Calculated properties

Calculations on ordered Sn₀.₅Ge₀.₅AsSe in No. 52 with PBEsol (remark: doubtful: it includes the strain energy of another functional's geometry) yield an energy of mixing ΔE_mix (reference states: GeAsSe and SnAsSe, both in space group Pnna) of 5.916 meV/atom.